[SevenNet-l3i5 (machine-learned potential)] Hf2Ti2Al3 (space group P6/mmm, #191), +3% uniaxial strain along [1-100], other dimensions held: energy relative to the unstrained structure = 9.264 meV per atom, uniaxial stress (tension positive) = 5.239 GPa